crystal  space group  case  theory  remark  result
AlHCl adsorbed on IrAl(110) exposing both Al and Ir atoms  -  -  rev-vdW-DF2  this method missed its lab check; a bond is so stretched that an adsorbate may be little more than its pieces  formation energy relative to Al(s) and HCl(g) -3.42 eV
OH-terminated amorphous SiO₂ (4.1 OH nm⁻²)  -  bis(acetylacetonato)dicarbonylruthenium adsorbed on a full inhibitor layer of acetic acid (bound by AcOH + OH* → C2H3O2* + H2O; 3.4 per nm²), less one molecule per cell,, supercell area of 1.45 nm²  transition-state theory on ωB97M-V//r2SCAN+rVV10  not checked against measurements; one patch of a glass that a learned potential made; the slab has a lower form; with estimated vibrations  kB T² d ln k_des/dT for molecular desorption at 250 °C 0.95 eV; common logarithm of k_des in s⁻¹ for the molecularly adsorbed species leaving intact at 150 °C 7.3; common logarithm of k_des in s⁻¹ for the molecularly adsorbed species leaving intact at 250 °C 9.5; common logarithm of k_des in s⁻¹ for the molecularly adsorbed species leaving intact at 350 °C 11.0
vacancy-compensated Gd-doped Hf₀.₅Zr₀.₅O₂ in the antipolar Pbca structure, 6.25% Gd on cation sites, 1.56% V_O on O sites  -  polar-phase (111) in-plane lattice, ε∥ = +3%, this phase in its lowest-energy epitaxial orientation, single quasirandom Hf₁₅Zr₁₅Gd₂O₆₃ supercell  r²SCAN  not checked against measurements  short lattice constant of the pseudocubic cell 5.143 Å; pseudocubic lattice parameter bpc, with apc ≤ bpc ≤ cpc 5.146 Å; long-axis lattice parameter of the pseudocubic cell 5.323 Å
I-covered NiAl(110) at a coverage of 1.1 I atoms/nm², starting from the clean surface  -  reaction HI(g) → I(surface) + 1/2 H2(g), cell area 0.92 nm²  rev-vdW-DF2//r2SCAN+rVV10  r2SCAN+rVV10 missed its lab check  mean differential reaction energy over the range from zero to this coverage -1.56 eV
OH-terminated amorphous HfO₂ (6.7 OH nm⁻²)  -  reaction [C2F3O2]* + HfCl4 → Cl* + [C2F3O2]HfCl3* at a full inhibitor layer of CF3COOH (bound by CF3COOH + OH* → C2O2F3* + H2O; 4.2 per nm²), less one molecule per cell,, supercell area of 1.19 nm²  r2SCAN+rVV10  not checked against measurements; an unconfirmed saddle; one patch of a glass that a learned potential made  apparent activation energy relative to the separated reactants -0.14 eV; activation energy Ea referenced to the adsorbed state 0.67 eV
reaction AlH(Cp)* → AlH* + (Cp)* on Al/Sc-terminated Al3Sc(111)  -  -  harmonic transition-state theory on optB88-vdW//rev-vdW-DF2  the same calculation in rev-vdW-DF2 missed its lab check on barriers  log10 k_fwd (s⁻¹) at 200 °C 7.3; log10 k_fwd (s⁻¹) at 300 °C 8.3; log10 k_fwd (s⁻¹) at 400 °C 9.0; lg(k_rev/s⁻¹) at 300 °C, site-normalised, unit coverages 4.3
LaF₃(s)  P-3c1  etch reaction LaF3(s) + 3 HBr(g) → LaBr3(g) + 3 HF(g)  RPBE//r2SCAN+rVV10  only r2SCAN+rVV10 has a lab check's verdict  overall energy of reaction per atom etched 2.57 eV
TiTaN₂  I4₁/amd  migration of the ruthenium interstitial, ordered phase of the alloy  r²SCAN  -  Bader atomic charge of ruthenium in the transition-state configuration -0.14 e; Ru magnetic moment at the saddle point 0.0 μB; defect relaxation volume in the saddle-point configuration 23.5 Å3; minimum Ru-N distance at the transition state 1.95 Å; minimum Ru-Ti distance at the transition state 2.01 Å; minimum Ru-Ta distance at the transition state 2.40 Å
gas-phase silylation Si(CH3)3(N(CH3)2) + SiH4 → CH3Si(CH3)2SiH3 + HN(CH3)2  -  -  transition-state theory with Eckart tunneling on ωB97M-V//ωB97X-D3(BJ)  not checked against measurements  log10 of the per-collision reaction probability at 100 °C in the high-pressure limit -31.5; log10 of the per-collision reaction probability at 200 °C in the high-pressure limit -25.8; log10 of the per-collision reaction probability at 300 °C in the high-pressure limit -22.0; log10 of the per-collision reaction probability at 400 °C in the high-pressure limit -19.3
polar o-HfO₂ with 3.12% of the cations replaced by Ca and 1.56% of the O sites left vacant as compensation  -  ε_biax = -1%, (111) film, one Hf₃₁CaO₆₃ SQS, monodomain, axes: 1 long, 3 along P (P = 0 in fluorite)  r²SCAN  not checked against measurements  substrate-clamped piezoelectric constant d33,f in the out-of-plane direction -2.66 pm/V
Ruddlesden-Popper Sr3Ti2O7 with 2 Ba for Sr in 2 formula units  -  lowest arrangement found, stress-free, space group I4/mmm, the ideal Ruddlesden-Popper cell's axes a ≤ b, single domain at 0 K and fixed strain  LDA  the same calculation in r2SCAN+rVV10 missed its lab check; functionals disagree over twofold along one direction  minimum eigenvalue of the total (electronic + ionic) dielectric tensor 28.5; middle eigenvalue of the static dielectric tensor 144; largest eigenvalue of the static dielectric tensor 148
Si(100)-p(2×2) (clean, buckled dimers)  -  N atom (bonded to 2 C and Sn; N-C 1.45 Å, N-Sn 2.04 Å) of intact adsorbed Sn(NMe2)4, adsorbed at a surface density of 0.85 × 10¹⁴ per cm²  HSE06 ΔSCF on r2SCAN+rVV10 geometries  its lab check passed, but had no case like this; at best metastable, as a reacted form is lower  EB(N 1s) (adsorbate-free surface E_vac = 0, calibrated to one experimental line) 403.21 eV
gaseous Ru(EtCp)Me  -  name: (ethylcyclopentadienyl)(methyl)ruthenium  binary-encounter-Bethe (BEB) theory on Hartree-Fock orbitals with an ωB97M-V threshold  not checked against measurements; Hartree-Fock's electronic state may differ from DFT's  maximum total electron-impact ionization cross section 25.1 Å²; E(σ_max) for electron-impact ionization 74 eV
ScF₃(100), fivefold site  -  top Sc atom (originally bonded to 5 F) carrying 3 Br (the surface has 3 F fewer), cell area 1.62 nm²  r2SCAN+rVV10  a state may be metastable  Bader charge on Sc 2.15 e; total Bader charge of the ligands -2.04 e; Sc atom outward displacement 0.09 Å; shortest scandium–surface bond length 1.96 Å; number of surface atoms still bonded to the Sc atom 3
the gas-phase dissociative ionization e⁻ + SeH(NH2) → Se(NH2) + H⁺ + 2 e⁻  -  -  PBE0-D3(BJ)//ωB97X-D3(BJ)  not checked against measurements  0 K thermochemical threshold energy 16.34 eV
NO on the fully Si–H terminated 4H-SiC(0001) surface  -  molecular adsorption, coverage 1.02 nm⁻²  RPBE-D3//r2SCAN+rVV10  not checked against measurements; at best metastable, as a reacted form is lower in r2SCAN+rVV10  E_ads (negative for stable adsorption) -0.09 eV
ZnO  -  chromium at the zinc position (Cr_Zn), charge +2, spin 1, about C3v symmetry, nucleus: Zn with 4 O at 1.94 to 2.11 Å, 3.27 Å from the atom with the most spin, mean of 9 alike  DD-PBE0 on HSE06 geometries  the isotropic part lacks core polarization  a_iso(⁶⁷Zn) 2.38 MHz; ⁶⁷Zn anisotropic hyperfine constant b (A∥ = a + 2b) 0.23 MHz
free-standing Hf₀.₅Zr₀.₅O₂ slab (parent phase: tetragonal P42/nmc, orientation: (100), cation layers: 8)  -  1 H₂O adsorbed on each side of the slab per 37 Å² cell, Hf and Zr on alternating planes, indexed to a 3.6 × 3.6 × 5.2 Å bulk cell  one-shot HSE06 on r2SCAN+rVV10 orbitals and geometries  not checked against measurements  ΔE_bulk of the parent phase relative to the m-phase (P21/c) 125.5 meV per cation
intermediate in the gas-phase ligand metathesis CuI + AlCl₃ → CuCl + AlCl₂I  -  total spin 0, having both the existing and the new bonds  ωB97M-V//ωB97X-D3(BJ)  not checked against measurements  enthalpy at 298 K with respect to the infinitely separated reactants -147.2 kJ/mol
the coincidence interface of C54 TiSi2(001) with Ru(0001)  -  matched at 1:3 surface cells, rotated by 29.9°, Ru strained by 2% and 1.4%, with a the shortest axis and c the longest  r²SCAN  an idealized interface  minimum Si-Ru separation across the interface 2.45 Å; minimum Ti-Ru separation across the interface 2.61 Å
aqueous reaction Si(OH)3(N(CH3)2) + H3PO4 → CH3(NHCH3) + Si(OH)3(OP(O)(OH)2)  -  1 molar in pure water, molecules treated as undissociated, explicit solvent omitted  ωB97M-V/SMD//B3LYP-D4  checked against only a few measurements  Gibbs free energy of reaction at 25 °C -55.3 kJ/mol; Eel(products) − Eel(reactants) -61.1 kJ/mol
oxygen interstitial defect in amorphous In-Ga-Zn oxide of metal composition In:Ga:Zn = 1:3:6  -  peroxide configuration when the defect charge is 0, one O coordinated to Zn at 1.96 and 1.98 Å, the other to Zn at 2.01 and 2.07 Å, Fermi energy at the conduction band edge, relative to ½O₂  DD-PBE0  a learned potential made the glass; not checked against measurements, and a related check on crystals missed; a single hole may be bound too weakly; one site in one model  E_f (q = -1) -0.46 eV
the reaction Ir(hfac)* → Ir(CF3C(O)CC(CF3)O)* + H* on Ir(111)  -  hfac: hexafluoroacetylacetonate  harmonic transition-state theory on rev-vdW-DF2  this method missed its lab check on barriers  log10 k_fwd (s⁻¹) at 200 °C 1.0; log10 k_fwd (s⁻¹) at 300 °C 2.9; log10 k_fwd (s⁻¹) at 400 °C 4.4; lg(k_rev/s⁻¹) at 300 °C, site-normalised, unit coverages 2.5
an intermediate of the gas-phase ligand exchange Hf(CH3O)4 + AlH3 → HfH(CH3O)3 + AlH2(CH3O)  -  singlet, with both the old and the new bonds  PW6B95-D3(BJ)//ωB97X-D3(BJ)  not checked against measurements  enthalpy at 298 K with respect to the infinitely separated reactants -155.4 kJ/mol